First-principles data

Cu diffusion along the (10-11)[1-210] symmetric tilt grain boundary in hcp Ru by RPBE (remark: the same calculation in r2SCAN missed its lab check) -> activation energy for migration of the Cu–vacancy pair on Ru sites along [1-210] 1.72 eV, activation energy for migration of the Cu–vacancy pair on Ru sites along [10-1-2] 2.32 eV